PBE+D3(BJ) run on BeBrCl in Ima2 (remark: doubtful) finished: hole effective mass mh* harmonically averaged over directions = 3.275 m0
DFT-PBE run on Ba2O6TiZr in Amm2, +1.5% biaxial strain parallel to (001) finished: hole effective mass mh* harmonically averaged over directions = 1.302 m0